{"compound": "H₂* dissociation to 2 H* on the Ir(111) surface covered with 2.5 EtCp per nm²", "system": "supercell area of 1.61 nm²", "method": "harmonic transition-state theory on rev-vdW-DF2", "remark": "this method missed its lab check on clean surfaces' barriers; the saddle is mainly another motion than the bond's breaking", "300 °C reverse rate constant per site at unit coverages, log10(k/s⁻¹)": 3.7, "log10 of the reactive sticking coefficient at 300 °C, neglecting site blocking by the layer": -4.4}
{"compound": "reaction AlH2(iPr-amd)* → AlH2* + iPr-amd* on Al-terminated θ-CuAl2(001)", "system": "iPr-amd: N,N'-diisopropylacetamidinate", "method": "harmonic transition-state theory on RPBE//rev-vdW-DF2", "remark": "the barrier may be too low, as DFT didn't follow the whole path; DFT didn't follow the whole path", "300 °C reverse rate constant per site at unit coverages, log10(k/s⁻¹)": 3.6, "log10 of the reaction probability per incident gas molecule at 300 °C": -13.7}
{"compound": "CHCHC(ads) → CHC(ads) + CH(ads) on TaSi₂(101̄2) with Si termination", "method": "harmonic transition-state theory on RPBE//rev-vdW-DF2", "remark": "a much lower path may exist", "300 °C reverse rate constant per site at unit coverages, log10(k/s⁻¹)": 0.0}
{"compound": "the reaction CH3CH2CH3* → CH3CH2CH2* + H* on Cu(111)", "method": "harmonic transition-state theory on RPBE//rev-vdW-DF2", "300 °C reverse rate constant per site at unit coverages, log10(k/s⁻¹)": 7.8, "log10 of the reaction probability per incident gas molecule at 300 °C": -19.9}
{"compound": "surface reaction NH₃* + O* → NH₂* + OH* on the Si-terminated (112) surface of tetragonal MoSi₂", "method": "harmonic transition-state theory on rev-vdW-DF2", "remark": "this method missed its lab check on barriers; the surface itself rearranges; the barrier may be too low, as DFT didn't follow the whole path", "300 °C reverse rate constant per site at unit coverages, log10(k/s⁻¹)": 5.5}
{"compound": "breakup of surface-bound SiF₃I into surface-bound SiF₂I and F fragments on (021)-oriented, Si-terminated C49 TiSi₂ (crystal axes chosen so that a < c < b)", "method": "harmonic transition-state theory on rev-vdW-DF2", "remark": "this method missed its lab check on barriers; a pose with a barely broken bond is lower; the path may rise further; only an estimate, as no saddle converged", "300 °C reverse rate constant per site at unit coverages, log10(k/s⁻¹)": 4.8}
{"compound": "decomposition of surface-bound SiI₃CH₃ to surface-bound SiI₂CH₃ and iodine adatom on Mo(110)", "method": "harmonic transition-state theory on optB88-vdW//rev-vdW-DF2", "remark": "the same calculation in rev-vdW-DF2 missed its lab check on barriers; it probably has a faster way to split; no saddle, as the path falls straight to the products; a reactant or product has no intact minimum; further bonds break past the saddle", "300 °C reverse rate constant per site at unit coverages, log10(k/s⁻¹)": -7.9}
{"compound": "SiH₂Cl₂* → SiH₂Cl* + Cl* on I-precovered, Si-terminated NbSi₂(101̄2) (5.2 I/nm²)", "system": "supercell area of 1.53 nm²", "method": "harmonic transition-state theory on RPBE//rev-vdW-DF2", "remark": "the surface itself rearranges", "300 °C reverse rate constant per site at unit coverages, log10(k/s⁻¹)": -4.7, "log10 of the reactive sticking coefficient at 300 °C, neglecting site blocking by the layer": -20.2}